DFT results

The band of the Si-O stretch of OH bonded to Si (mixed with the motion of the slab's own bonds; the lower in wavenumber of 2 such; 2 modes per cell) at the reacting site after the step O-H* + O-HfCl3* → (O)2HfCl2* + HCl (earlier: HfCl4 binds at O-H and loses Cl as HCl) on a-SiO2 surface at a coverage of 4.1 OH/nm² (1.5 nm² cell) was studied in rev-vdW-DF2 (remark: one small patch, and a learned potential made the glass; the product may have lower forms), where its average bond length for the stretching mode equals 1.631 Å.

Within r2SCAN+rVV10, the band of the Si-H stretch of SiH bonded to three Si (4 modes per cell) at the reacting site before the step Si-H* + SiCl4 → Si-SiCl3* + HCl on Si(100)-(2×1), with one H on each dimer atom (1.2 nm² cell) is found to have an average bond length for the stretching mode of 1.493 Å and a Cartesian harmonic force constant k coupling the two atoms along their bond of 16.1 eV/Å².